Calculated properties

Al5S8 in F-43m, no. 216, (001) slab, t_film = 14.7 Å
functional: DFT-PBEsol
density of electronic states g(E) within roughly 0.2 eV on either side of the Fermi level: 0.406 states/eV per atom

Sc2S in P4/nmm, no. 129
functional: MS-PBEl
density of electronic states g(E) within roughly 0.2 eV on either side of the Fermi level: 0.714 states/eV per atom

Hf3Cu4Si2 in P-62m
functional: hybrid DFT (HSE06)
density of electronic states g(E) within roughly 0.2 eV on either side of the Fermi level: 0.259 states/eV per atom

CaLaSe2 in I41/amd, no. 141, (001) slab, t_film = 8.9 Å
functional: DFT-PBEsol
remark: doubtful: the k-mesh, or the interpolation on it, may be too coarse
density of electronic states g(E) within roughly 0.2 eV on either side of the Fermi level: 0.316 states/eV per atom

In8Al in I4/mmm, no. 139, (100) slab, t_film = 15.2 Å
functional: DFT (r2SCAN)
remark: doubtful
density of electronic states g(E) within roughly 0.2 eV on either side of the Fermi level: 0.455 states/eV per atom

TiTa2Nb2 in C2/m
functional: hybrid DFT (HSE06)
density of electronic states g(E) within roughly 0.2 eV on either side of the Fermi level: 1.146 states/eV per atom

HfPdIn in P-62m, no. 189, (10-10) slab, t_film = 19.7 Å
functional: HISS
density of electronic states g(E) within roughly 0.2 eV on either side of the Fermi level: 0.343 states/eV per atom

BaPdP in P63/mmc, no. 194, (11-20) slab, t_film = 4.2 Å
functional: hybrid DFT (HSE06)
density of electronic states g(E) within roughly 0.2 eV on either side of the Fermi level: 0.436 states/eV per atom

V8Sn in I4/mmm, no. 139, (101) slab, t_film = 8.6 Å
functional: DFT (r2SCAN)
density of electronic states g(E) within roughly 0.2 eV on either side of the Fermi level: 1.059 states/eV per atom

alpha-ZrSi, (110) slab, t_film = 5.0 Å
functional: hybrid DFT (HSE06)
density of electronic states g(E) within roughly 0.2 eV on either side of the Fermi level: 0.286 states/eV per atom

Y3InS in Cmcm, no. 63
functional: DFT (r2SCAN)
density of electronic states g(E) within roughly 0.2 eV on either side of the Fermi level: 0.746 states/eV per atom

BaSr2Au6, (10-10) thin film, ~7 Å thick ({11-20} of the parent hexagonal lattice)
functional: DFT-PBEsol
density of electronic states g(E) within roughly 0.2 eV on either side of the Fermi level: 0.266 states/eV per atom

AgSn in I4/m, no. 87, (110) slab, t_film = 15.0 Å
functional: mTASK
density of electronic states g(E) within roughly 0.2 eV on either side of the Fermi level: 0.335 states/eV per atom

PrRuGe in P4/nmm, (100) surface, 4.2 Å film
functional: DFT-PBEsol
density of electronic states g(E) within roughly 0.2 eV on either side of the Fermi level: 2.751 states/eV per atom
spin polarization near the Fermi level: 71.25 %
largest local spin magnetic moment μ_spin: 1.854 μ_B

TaNb11, (001) thin film, around 15 angstroms thick, outermost niobium swapped out for tungsten
functional: HSEsol
density of electronic states g(E) within roughly 0.2 eV on either side of the Fermi level: 1.017 states/eV per atom

La3Pt2NiSn3 in P-62m, no. 189, (10-10) slab, t_film = 6.6 Å
functional: r2SCAN+rVV10
density of electronic states g(E) within roughly 0.2 eV on either side of the Fermi level: 0.744 states/eV per atom

Nb2Ru in P-3m1, no. 164, (11-20) slab, t_film = 6.7 Å
functional: DFT-PBEsol
remark: doubtful
density of electronic states g(E) within roughly 0.2 eV on either side of the Fermi level: 0.921 states/eV per atom

Sc6PtTe2 in P-62m, no. 189
functional: mTASK
density of electronic states g(E) within roughly 0.2 eV on either side of the Fermi level: 0.901 states/eV per atom

V3Al in Cmmm, no. 65, (010) slab, t_film = 8.5 Å
functional: DFT (r2SCAN)
density of electronic states g(E) within roughly 0.2 eV on either side of the Fermi level: 0.927 states/eV per atom

Sc4ZrRh5 in P4/mmm, no. 123, (110) slab, t_film = 9.1 Å
functional: DFT (r2SCAN)
remark: doubtful
density of electronic states g(E) within roughly 0.2 eV on either side of the Fermi level: 0.572 states/eV per atom

Hf4RhCu in P4/mmm, no. 123
functional: BEEF-vdW
density of electronic states g(E) within roughly 0.2 eV on either side of the Fermi level: 0.598 states/eV per atom

SrTl3, (111) film, about 8 Å thick, with Ba for the outermost Sr
functional: HSEsol
remark: doubtful: the k-mesh, or the interpolation on it, may be too coarse
density of electronic states g(E) within roughly 0.2 eV on either side of the Fermi level: 0.547 states/eV per atom

PdAl2 in Fm-3m, no. 225, (110) slab, t_film = 18.7 Å
functional: hybrid DFT (HSE06)
density of electronic states g(E) within roughly 0.2 eV on either side of the Fermi level: 0.317 states/eV per atom

MgMnRhPt, (110) thin film, with a thickness of about 9 Å
functional: DFT (r2SCAN)
density of electronic states g(E) within roughly 0.2 eV on either side of the Fermi level: 0.491 states/eV per atom
spin polarization near the Fermi level: 3.00 %
largest local spin magnetic moment μ_spin: 4.224 μ_B